Simulation summary

Formula; Space group; System; Theory; Remark; Average carrier speed at the Fermi level [×10⁵ m/s]
NiAs-type ScTe; P63/mmc; r2SCAN structure; HSE06; without dispersion, so weakly bound layers or chains may lie too far apart; 5.00